Simulation summary

Ru on Si's site in 4H-SiC in P63mc (4H polytype, charge -1, spin 1/2, on the hexagonal site of Si, about Cs symmetry, nucleus: C with 4 Si at 1.88 to 1.90 Å, 4.77 Å from the atom with the most spin, mean of 2 alike) was studied in HSE06, where its principal ¹³C hyperfine value (smallest in size) equals 18.2 MHz, its principal ¹³C hyperfine value (middle in size) equals 18.3 MHz, its principal ¹³C hyperfine value (largest in size) equals 23.4 MHz and its core-polarization part of the isotropic ¹³C hyperfine coupling equals -1.44 MHz.

Within HSE06, a Be-vacancy complex in cubic diamond (carbon) (charge -1, spin 1/2, about Cs symmetry, nucleus: C with 3 C at 1.50 to 1.51 Å, with the most spin) is found to have a principal ¹³C hyperfine value (smallest in size) of 173 MHz, a principal ¹³C hyperfine value (middle in size) of 173 MHz, a principal ¹³C hyperfine value (largest in size) of 348 MHz and a core-polarization part of the isotropic ¹³C hyperfine coupling of -66.1 MHz.

Within HSE06, a substitutional C impurity at the Al site adjacent to a substitutional Mg impurity at the Al site in α-aluminum oxide in R-3c (charge +2, spin 1, about C1 symmetry, nucleus: C with 3 O at 1.29 to 1.30 Å, part of the defect, 2.83 Å from the atom with the most spin) is found to have a principal ¹³C hyperfine value (smallest in size) of -0.38 MHz, a principal ¹³C hyperfine value (middle in size) of -0.88 MHz, a principal ¹³C hyperfine value (largest in size) of 1.05 MHz and a core-polarization part of the isotropic ¹³C hyperfine coupling of -0.10 MHz.